Calculated properties

Compound, Case, Theory, Remark, Result
bare (111) surface of cubic bixbyite Y2O3, "surface Y atom (bonded to 5 O, and to O of the adsorbate; 0.8 Å below the adsorbate-free surface's top heavy atom) beside reacted acetylacetone (enol) (split into C5H7O2 (on Y) and H (on O)), coverage 0.52 per nm²", HSE06 ΔSCF on r²SCAN+rVV10 geometries, "its lab check passed, but had no case like this; other products may be lower; less sure for a transition metal in a compound", Y 3d5/2 binding energy shift relative to the substrate peak 0.37 eV
α-cristobalite SiO2(101) with 4.9 Q³ silanols/nm², "Y atom (in C12H14O3Y; bonded to 9 C, and to 2 O of the surface) of the adsorbed product of the step O-Y(MeCp)2* + O3 → O-Y(MeCp)(MeCpO3)* (earlier: Y(MeCp)3 binds at O-H and loses MeCp as MeCpH), coverage 0.61 per nm²", PBEsol ΔSCF on r²SCAN+rVV10 geometries, not checked against measurements; the product may have lower forms; less sure for a transition metal in a compound, core-level Y 3d5/2 binding-energy shift (relative to Y bonded to 15 C in gaseous Y(MeCp)3) -0.08 eV